DFT results

When one P atom replacing C at a (6,2) stacking fault (double Shockley type) on the (0001) plane of silicon carbide (space group #186) (4H stacking, Zhdanov indices ordered towards the Si face, total charge +1 e) is calculated with PBEsol on rescaled r2SCAN geometries (VASP) (remark: not checked against measurements; uncertain by about 0.01 eV from the potential step across the fault), the segregation energy (on the site nearest the fault plane, negative if bound, from the bulk's cubic site, from the side of the polar fault on which the guest's energy is lower) is 0.176 eV and the segregation energy (on the lowest site near the fault, negative if bound, from the bulk's cubic site, from the side of the polar fault on which the guest's energy is lower) is 0.016 eV.

We ran PBEsol on Sn substituting for Si at the (110) twin boundary in MnP-type NiSi (one solute atom per 0.68 nm²) (remark: not checked against measurements) and found that its segregation energy from a substitutional site in bulk NiSi (negative if bound) (most stable site) is -0.10 eV.

When H transfer from adsorbed CH2N to the Si/Ti-terminated C54-TiSi2(131) surface (unit cell with a < b < c) to give HCN* and H* is calculated with harmonic transition-state theory on optB88-vdW//rev-vdW-DF2 (remark: the same calculation in rev-vdW-DF2 missed its lab check on barriers), the log10 of the forward rate constant in s⁻¹ (200 °C) is 1.4, the log10 of the forward rate constant in s⁻¹ (300 °C) is 3.4 and the log10 of the forward rate constant in s⁻¹ (400 °C) is 4.9.

We ran r2SCAN+rVV10 on the reaction MoO2Cl2 → MoO2Cl2* (between the inhibitors) at a full inhibitor layer of butyltrihydroxysilane (bound by Si(nBu)(OH)3 → SiC4H11O3* + ½ H2; 5.6 per nm²), less one molecule per cell, on bare TiN(100) (1.78 nm² cell) (remark: not checked against measurements; the top may be a constrained point on the way into the layer) and found that its transition-state energy (relative to the separated reactants) is -0.58 eV and its activation barrier (from the adsorbed state) is 0.60 eV.